Computed values

crystal, system, theory, remark, quadrupole coupling eQVzz/h of ¹⁷O [MHz], net spin on the atom (in its Voronoi cell) [electrons]
monoclinic hafnium oxide, "Pb_Hf, charge -1, spin 1/2, about C1 symmetry, nucleus: O with 3 Hf at 2.08 to 2.21 Å and 1 Pb at 2.40 Å, 2.4 Å from the atom with the most spin", r2SCAN on HSE06 geometries, this charge is never the stable one, -1.27, 0.060